Compound & Space group & Functional & Calculated bandgap energy [eV] \\
\hline
monoclinic CdSn$_5$Se$_6$ & C2/m & r²SCAN & 0.25 \\